Calculated properties

Formula & Case & Method & E$_{vac}$ − E$_F$ [eV] \\
\hline
tantalum disulphide (TaS$_2$) & two-dimensional structure, bilayer, 180° twist, S on top of Ta & r²SCAN+rVV10 & 5.13 \\
carbon (C) & two-dimensional structure, 2L, parallel orientation, C eclipsing C & DFT-LDA & 4.65 \\